{"compound": "calcium-doped HfO₂, monoclinic P21/c polymorph, 3.12% cation-site substitution, 1.56% of O sites vacant as compensation", "system": "lattice-matched to the polar phase's (111) plane under +3% biaxial strain, own minimum-energy orientation, cation disorder from a single Hf₃₁CaO₆₃ SQS", "method": "r2SCAN+rVV10", "mean net Bader charge of Ca [e]": 1.57, "mean net Bader charge of Hf [e]": 2.72, "mean net Bader charge of O [e]": -1.36}
{"compound": "Hf₀.₅Zr₀.₅O₂ (polar orthorhombic Pca2₁) doped with Ca on 3.12% of the cation sublattice and charge-balanced by vacancies on 1.56% of O sites", "system": "(001) film, equibiaxial strain -1%, one SQS realization, cell contents Zr₁₆Hf₁₅CaO₆₃", "method": "r2SCAN+rVV10", "mean net Bader charge of Ca [e]": 1.57, "mean net Bader charge of Hf [e]": 2.73, "mean net Bader charge of Zr [e]": 2.69, "mean net Bader charge of O [e]": -1.36}